Computed values

MS0 gives tetragonal Sc₄Pd₅Ag (P4/mmm, tetragonal) a near-Fermi-level density of states (DOS, window half-width ≈ 0.2 eV) of 0.523 states/eV per atom.
DFT (PBEsol) predicts that a (110) film of Ru₂Co₂NiSi₁₀ (about 9 Å thick (on the ordered crystal's own axes)) has a near-Fermi-level density of states (DOS, window half-width ≈ 0.2 eV) of 0.422 states/eV per atom.
DFT (PBEsol) gives a H(O) center (site 3 of 4) in beta-Sr₂SiO₄ (1 in 16) a total spin moment per cell of 1 μ_B and a largest local spin magnetic moment μ_spin of 0.119 μ_B.
DFT (PBEsol) gives a (100) film of YPdAs (about 14 Å thick (on the ordered crystal's own axes), with Lu for the outermost Y) a near-Fermi-level density of states (DOS, window half-width ≈ 0.2 eV) of 0.284 states/eV per atom.
BLYP gives the (11-20) surface of MoPd2 (R-3m) (11.0 Å film) a near-Fermi-level density of states (DOS, window half-width ≈ 0.2 eV) of 0.896 states/eV per atom.
MACE-MPA-0 (machine-learned potential) gives P substituting for S (site 2 of 6) in Pb3Cd5S6Te2 (Cm) (1 in 12) a substitution energy of 1.37 eV.
BEEF-vdW predicts that the (010) surface of HfZrCoSi2 (C2/m) (7.7 Å film) has a calculated energy gap of 0.00 eV.
DFT (r2SCAN) predicts that tetragonal Pb₃SnSe₄ (I4/mmm, tetragonal) has a cell parameter a of 6.140 Å, a unit-cell edge length c of 12.29 Å, a ρ of 7.571 g/cm3, an average nearest-neighbor distance ⟨d_NN⟩ of 3.054 Å and a minimum distance between any two atoms of 3.028 Å.